DFT results

HfGaGe (space group Cmcm), (131) surface | r2SCAN | work function 4.0 eV
Ba₃BiO (space group No. 221), (211)-oriented surface | r2SCAN+rVV10 | work function 2.4 eV
Fe2Co2Ge (space group R-3m), (01-15) surface | r2SCAN | work function 4.7 eV
Zr2TiN2 (space group C2/m), (010) surface | r2SCAN+rVV10 | work function 3.5 eV